1. AgAl<sub>3</sub>As<sub>2</sub>Se<sub>2</sub> [P-4m2]: derived from a search for surface states (r²SCAN) fraction of the bulk semilocal band gap retained at the surface 100 %
2. magnesium chromate (MgCrO<sub>4</sub>) [Cmcm]: HSE06 hybrid DFT calculated direct band gap 3.87 eV
3. potassium metatitanate (K<sub>2</sub>TiO<sub>3</sub>) [Pnma]: r²SCAN+rVV10 compression modulus 55 GPa
4. Ba<sub>4</sub>Pd(100) slab [P2/m]: r2SCAN meta-GGA WF 2.36 eV
5. LiRu2O6 [P42/mnm]: r2SCAN meta-GGA total magnetic moment per atom 0.00 μB per atom
6. Cd<sub>16</sub>PbSe<sub>32</sub>Zn<sub>15</sub> [I-4m2]: HSEsol cell volume per atom 25.4 Å3/atom
7. LaAsTe [Pnma]: HSE06 hybrid DFT calculated band-gap energy 0.43 eV
8. W5Ge3 [I4/mcm], (001) surface: r2SCAN meta-GGA surface energy σ 1.66 J m⁻²